Calculated properties

loss of one H from adsorbed AlH3(N(CH3)3) to adsorbed AlH2(N(CH3)3) plus adsorbed H on the Mo(110) surface precovered with 5.3 I per nm², surface cell area 1.12 nm²
functional: RPBE//rev-vdW-DF2
remark: it may split as it lands
energy barrier for the surface reaction from the adsorbed initial state: 0.28 eV

gaseous MnF4, name: manganese tetrafluoride
functional: binary-encounter-Bethe (BEB) theory on G0W0 levels//ωB97X-D3(BJ)
remark: not checked against measurements
Maxwellian electron-impact ionization rate coefficient at T_e = 2 eV: 1.9e-17 m³/s
Maxwellian electron-impact ionization rate coefficient at T_e = 3 eV: 3.3e-16 m³/s
Maxwellian electron-impact ionization rate coefficient at T_e = 5 eV: 3.9e-15 m³/s
Maxwellian electron-impact ionization rate coefficient at T_e = 10 eV: 3.2e-14 m³/s

hydrogen interstitial (H_i) in the vicinity of the monolayer MoS2/a-Al2O3 interface, 0.4 Å into the monolayer MoS2 from interface 2, bonded to 1 O at charge +1, bonded to 1 Al at charge -1, Fermi level at the VBM of monolayer MoS2, against H2 molecules
functional: r²SCAN+rVV10
remark: one site in one model; its depth differs with its charge; not checked against measurements
E_f (q = +1): -1.62 eV

bare (010) β-Ga2O3, surface Ga atom (bonded to 3 O, and to N of the adsorbate; level with the adsorbate-free surface's top heavy atom) beside the adsorbed product of the step NH3 → NH2* + H* (NH3 dissociates at a bond to H), adsorption density 0.73 nm⁻²
functional: r²SCAN on r²SCAN+rVV10 geometries
remark: the surface is metastable, as it has a lower form; the product may have lower forms
ground-state partial charge on Ga from Bader analysis: 1.84 e
Bader charge of Ga with the core hole (hole charge included): 2.23 e

clean Pt(111), ordered monolayer of the amine C10H6F17N (R-NH2 → RNH2*, R = 1H,1H,2H,2H-perfluorodecyl), 1-molecule cell, 2.5 molecules/nm²
functional: BEEF-vdW on rev-vdW-DF2 geometries
remark: this kind of calculation missed its lab check; such changes were mostly too negative
change in work function after coating (Δφ): -1.35 eV

the aqueous cleavage of the Si-C bond of Si(OH)3-CH2Si(OH)3 (a cluster model of SiC or SiCO) by acid hydrolysis with H3O⁺, 3 further explicit waters, etchant at 1 mol/L, dissociative path
functional: ωB97M-V/C-PCM//B3LYP-D4
remark: this method missed its lab check; probably too high, as the hydronium must stay beside the bond
Gibbs free energy of association of the separated reactants into the reactant complex at 25 °C: 32.5 kJ/mol
Gibbs free energy of the first transition state (H transfer) relative to the separated reactants at 25 °C: 166.7 kJ/mol
Gibbs free energy change from the isolated reactants to the first intermediate, in which the bond remains intact, at 25 °C: 135.2 kJ/mol
free energy of the second transition state (Si–C bond breaking and hydrogen transfer) relative to the isolated reactants at 25 °C: 152.0 kJ/mol
free-energy change at 25 °C from the separated reactants to the second intermediate (in which the bond is broken and the site left vacant): 133.3 kJ/mol
ΔG_PC relative to isolated reactants (T = 25 °C): -50.1 kJ/mol

single Y interstitial in amorphous SiO2 containing one OH group for every six Si atoms, q = +1, cell-to-cell mean
functional: r²SCAN
remark: the glass is a bond-switching model
Bader charge of Y in the initial-state minimum before the hop: 2.29 e
total magnetic moment in the initial state of migration: 0.0 μB
NN distance of Y (initial state, IS, of the migration path): 2.03 Å
lattice strain energy of the amorphous network before the migration jump: 7.88 eV

α-Al2O3 (space group R-3c), La on Al's site next to a vacancy of O, net spin 1 μB at charge +3 and 0 μB at charge +2
functional: r²SCAN
remark: one charge would lose its carrier to a band; such values missed their lab check
1D effective phonon energy ħΩ, charge +3, +3/+2 CCD: 48 meV
energy released on relaxing charge state +2 from the equilibrium geometry of charge state +3 to its own: 1.26 eV
mean number of phonons emitted (Huang–Rhys factor) on relaxing in charge state +2 from the charge +3 geometry: 17
1D effective phonon energy ħΩ, charge +2, +3/+2 CCD: 63 meV
photoluminescence linewidth at 0 K for recombination of a conduction-band electron with the defect in charge state +3: 0.78 eV

thermal ALD of Ni on Ni(111) from NiCl2, then Zn(C2H5)2, doses: 10 Pa for 2 s then 100 Pa for 10 s, with 5 s purges
functional: a mean-field microkinetic model on rev-vdW-DF2 (worse than guessing on published processes)
remark: this model missed its lab check; growth may be false or begin too cold, as the functionals may put it too far downhill; by-products leave only because the model's crowding weakens their binding; the cycles deposit an excess of the co-reactant's metal, off the film's composition, with solid C favoured; the co-reactant alone keeps depositing its own metal; the outcome rests on a by-product's vapour pressure, which is very unsure; growth may be false, as a reactant would probably just condense
net per-cycle Ni growth at 100 °C: 9.5 atoms/nm²

Ir (space group Fm-3m), Cl-O pair (Cl off-centre on a vacant Ir site and O off-centre on a vacant Ir site), 108-site supercell, 4.36 Å apart, on lattice sites 4.72 Å apart, sharing no host neighbours, Cl beside 3 Ir, O beside 3 Ir
functional: r²SCAN
closest O-Ir contact: 2.00 Å
offset Δr(O) from the lattice site: 1.15 Å

zircon (ZrSiO4), Cr-on-Zr substitution
functional: DD-RSH-CAM
remark: less sure for a partly filled d or f shell; the carriers may be the host's own; a charge may not be stable; this method missed its lab check
charge-state transition level (2+/1+) referenced to the VBM: 0.50 eV
charge-state transition level (2+/1+) under the CBM: 7.50 eV

elementary step SiH4(ads) + I(ads) → SiH3(ads) + HI(ads) on ScSi(010) (Sc/Si termination, axes c < a < b)
functional: r²SCAN+rVV10//rev-vdW-DF2
remark: not checked against measurements
reaction energy with each species adsorbed separately: 2.37 eV

α-cristobalite SiO2(101) with 4.9 Q³ silanols/nm², C atom (in C8H17FeN2; bonded to 2 N and C) of the adsorbed product of the step O-H* + Fe(iPr-amd)2 → O-Fe(iPr-amd)* + HiPr-amd (iPr-amd = N,N'-diisopropylacetamidinato), adsorption density 0.61 nm⁻²
functional: r²SCAN+rVV10
remark: the product may have lower forms
shortest C–N bond length: 1.33 Å
longest C–N bond length: 1.34 Å
d(C–C): 1.50 Å
vertical distance above the highest heavy atom of the adsorbate-free surface: 2.7 Å

a-InGaZnO (In:Ga:Zn = 1:4:1), O atom (neighbours Ga at 1.84 Å (which has 4 O), Zn at 2.04 Å (5 O), Ga at 2.18 Å (5 O), In at 2.27 Å (6 O)), pristine structure from quench run 5, 1 eV line broadening, absolute energy scale set by the measured peak of ZnO
functional: r²SCAN with a full core hole
remark: such values missed their lab check; a learned potential made the glass
O K-edge absorption onset at a cross section of 0.25 Mb: 532.35 eV
normalized first moment of the O K-edge XAS spectrum over 528–548 eV: 538.36 eV
energy position of peak 1 of 2 in the O K-edge X-ray absorption near-edge structure: 534.1 eV
O K-edge NEXAFS peak energy (2nd peak out of 2): 538.4 eV

amorphous La2Si2O7, reaction Si-O + HF → Si-F + H-O of one molecule with one Si-O bond, at one 1.61 Å bond picked as typical, with the attacked Si bonded to 4 O, and the leaving O to 1 Si and 3 La at angles of 94°, 96° and 145° to the bond
functional: PBE0-D3(BJ) on r²SCAN+rVV10 geometries
remark: a learned potential made the glass
calculated E_g(Γ) before the molecule arrives: 6.96 eV
calculated E_g (supercell, Γ, pre-reaction complex): 7.02 eV

Ru2Al3 (space group I4/mmm), free-standing 0.75 nm diameter [100] nanowire, 10 atoms per repeat, as Al6Ru4, 300 K, current along the wire
functional: RPBE on rescaled r²SCAN geometries
remark: not checked against measurements; functionals differ widely on its moments
ballistic-limit conductance (chemical potential shift Δμ = -0.2 eV): 5.25 G₀
ballistic-limit conductance (chemical potential shift Δμ = -0.1 eV): 4.83 G₀
ballistic-limit conductance (chemical potential shift Δμ = +0.1 eV): 5.00 G₀
ballistic-limit conductance (chemical potential shift Δμ = +0.2 eV): 4.98 G₀